## Cu2PbSeS2 (space group Cc)
HSE06 results
mean atomic volume: 22 Å3/atom

## GaAl3P2Sb2 (space group Amm2), uniaxially strained by -2% along [001]
PBEsol results
mean atomic volume: 24 Å3/atom

## BaSbAs2 (space group C2/m)
r2SCAN results
mean atomic volume: 30 Å3/atom

## WMo2Se4Te2 (space group P3m1)
rev-vdW-DF2 results
mean atomic volume: 23 Å3/atom

## ordered Sn0.25Ge0.75P (space group Pm)
rev-vdW-DF2 results
mean atomic volume: 23 Å3/atom

## La2MnO4 (space group I4/mmm)
r2SCAN results
mean atomic volume: 14 Å3/atom

## SrPbTeO6 (space group P312)
HSE06 results
mean atomic volume: 15 Å3/atom

## Ni4GaSn2Sb (space group I4/mmm)
PBEsol results
mean atomic volume: 17 Å3/atom